Simulation summary

Crystal  Space group  Functional  Result
monoclinic AgLa₃Pd  #12  DFT-r2SCAN  Pd-site Vzz 11.9 ×10²¹ V/m²; EFG asymmetry parameter η at the Pd site 0.89; magnitude of the Pd quadrupole coupling constant 189 MHz; highest ν_NQR(Pd) 51.0 MHz; Ag-site Vzz 9.03 ×10²¹ V/m²; EFG asymmetry parameter η at the Ag site 0.55
monoclinic AuBaBi₂Ir  #11  r²SCAN+rVV10  Ir-site Vzz -6.27 ×10²¹ V/m²; EFG asymmetry parameter η at the Ir site 0.26
Zr4Rh3Ir  I4/mmm  DFT-r2SCAN  Ir-site Vzz 1.62 ×10²¹ V/m²; EFG asymmetry parameter η at the Ir site 0.00
tetragonal NbNi₃Pt₄  #139  DFT-r2SCAN  Pt-site Vzz 8.53 ×10²¹ V/m²; EFG asymmetry parameter η at the Pt site 0.45